Within DFT-HSE06, V_N near the Si3N4/Al0.25Ga0.75N interface on the polar faces of Al0.25Ga0.75N (at 1.4 Å into Al0.25Ga0.75N off interface 1, the Al0.25Ga0.75N (0001) metal-polar face bordering Si3N4, with bonds to 4 Ga) (remark: one site in one model; this method missed its lab check) is found to have a vertical level above valence band of Al0.25Ga0.75N (charge 0 to -1) of 4.21 eV, a relaxation energy after the vertical transition (charge 0 to -1) of 0.73 eV, a vertical level above valence band of Al0.25Ga0.75N (charge -1 to 0) of 2.65 eV, a relaxation energy after the vertical transition (charge -1 to 0) of 0.82 eV and a mass-weighted displacement ΔQ between the charge states (0/-1) of 3.4 amu^½ Å.